## Pd$_{2}$NCl in P$\bar{4}$m2
DFT-PBEsol results
density: 7.316 g/cm³
mean distance to the nearest neighbour: 2.112 Å
lattice constant a: 3.035 Å
lattice constant c: 6.465 Å
mean distance from the Pd site to its 2 nearest neighbours: 1.996 Å